| crystal | symmetry | system | experiment | theory | result |
|---|---|---|---|---|---|
| BeAl2Se4 | No. 121 | bands: hse06, direction: fastest, kelvin: 300, field: 100, length: 50 | - | ensemble Monte Carlo (on r2SCAN's valleys corrected by HSE06) | electron mobility along the field by Monte Carlo 250 cm²/(V s) |
| ZnBe(CN2)2 | I-42d | - | - | r2SCANh | calculated least direct gap 4.57 eV; density 2.89 g/cm³; energy above competing phases 28 meV/atom |
| Sc12C5S7 (2-1-11) surface | No. 162 | - | - | DFT (r2SCAN) | surface energy 1.4 J/m² |
| LiCoSiO4 | P4122 | - | - | r2SCAN+U | shear modulus 115 GPa; Young's modulus 287 GPa |
| MgAuSb | No. 216 | - | - | DFT (r2SCAN) | energy of formation -0.5 eV per atom |
| HfGeO4 | I41/a | - | - | DFT (r2SCAN) | electronic permittivity by r2SCAN 4.34 |
| Cr5B3 | I4/mcm | - | formation enthalpy = -248.9 kJ/mol (tetragonal, 298 K) | DFT (r2SCAN) | energy of formation -0.3 eV per atom |
| ZnBe2Se3 | I-4m2 | - | - | r2SCAN+rVV10 | shear modulus 45 GPa; Young's modulus 113 GPa |